1. Si: silicon with 2 N and 1 H added, in charge state +1, structure c59c39: PBEsol E − E_start -1.62 eV